{"compound": "Mg7Ga", "space_group": "Fm-3m, cubic", "method": "r²SCAN", "heat of formation [eV/atom]": -0.01}
{"compound": "Ca2C3", "space_group": "C2/m, monoclinic", "method": "MS-B86bl", "remark": "doubtful: it includes the strain energy of another functional's geometry", "heat of formation [eV/atom]": -0.15}
{"compound": "SrAgCuGe2", "space_group": "I-4m2", "method": "PET-OMat-S (machine-learned potential)", "heat of formation [eV/atom]": -0.33}
{"compound": "ScZn3", "space_group": "Pm-3m", "method": "r2SCAN-L", "remark": "doubtful: it includes the strain energy of another functional's geometry", "heat of formation [eV/atom]": -0.25}
{"compound": "Ru2IrSi3", "space_group": "P4/mmm", "method": "r²SCAN", "heat of formation [eV/atom]": -0.50}
{"compound": "CoNiAl2", "space_group": "P4/mmm, tetragonal", "method": "rSCAN", "remark": "doubtful: it includes the strain energy of another functional's geometry", "heat of formation [eV/atom]": -0.63}
{"compound": "Zr2HfTi3O2", "space_group": "Imm2, orthorhombic", "method": "MACE-MPA-0 (machine-learned potential)", "heat of formation [eV/atom]": -1.46}
{"compound": "YZrAu2Ge2", "space_group": "P3m1, trigonal", "method": "MACE-MPA-0 (machine-learned potential)", "heat of formation [eV/atom]": -0.65}
{"compound": "Ti8Mg3Cd", "space_group": "C2/m, monoclinic", "method": "PET-MAD-S 1.6 (machine-learned potential)", "heat of formation [eV/atom]": -0.01}
{"compound": "Ca2IrH5", "space_group": "I4mm, tetragonal", "method": "GGA-PBEsol", "heat of formation [eV/atom]": -0.68}
{"compound": "Zr2Zn", "space_group": "C2/m, monoclinic", "method": "MS-PBEl", "remark": "doubtful: it includes the strain energy of another functional's geometry", "heat of formation [eV/atom]": -0.20}
{"compound": "Ta4Al2CN", "space_group": "P-3m1, trigonal", "method": "TPSS", "heat of formation [eV/atom]": -0.62}
{"compound": "CdSnS2", "space_group": "P4/mmm", "method": "r²SCAN", "heat of formation [eV/atom]": -0.55}
{"compound": "chalcopyrite lithium thioindate", "space_group": "I-42d, tetragonal", "method": "SCAN", "remark": "doubtful: it includes the strain energy of another functional's geometry", "heat of formation [eV/atom]": -1.14}
{"compound": "K2GaAlO4", "space_group": "P2/m, monoclinic", "method": "MACE-MPA-0 (machine-learned potential)", "heat of formation [eV/atom]": -2.13}
{"compound": "HfWTiN3", "space_group": "P-3m1", "method": "GGA-PBEsol", "heat of formation [eV/atom]": -1.26}